Simulation summary

DFT-LDA gives antifluorite rubidium sulfide (space group No. 225) (at 4 GPa) (remark: without LO-TO splitting) a highest phonon wavenumber at q = 0 (without LO–TO splitting) of 208 1/cm.

DFT (PBEsol) predicts that hcp yttrium (space group No. 194) (+1% (0001) biaxial strain) (remark: without LO-TO splitting) has a highest phonon wavenumber at q = 0 (without LO–TO splitting) of 158 1/cm.

DFT (PBEsol) predicts that trigonal ScYGaN3 (space group No. 156) (remark: without LO-TO splitting) has a highest phonon wavenumber at q = 0 (without LO–TO splitting) of 612 1/cm.

DFT (PBEsol) predicts that CaF2-type nickel disilicide (at 8 GPa) (remark: without LO-TO splitting) has a highest phonon wavenumber at q = 0 (without LO–TO splitting) of 360 1/cm.